Simulation summary

PBEsol gives Pd on C's site in C (Fd-3m) (charge -1, 3 unpaired electrons) (remark: its small supercell probably lowers the symmetry; from a small supercell, whose images affect the defect strongly) a Pd–C interatomic distance (4 closest C neighbours) of 1.86 Å and a Pd–C stretching force constant for the 4 nearest C neighbors of 25.4 eV/Å².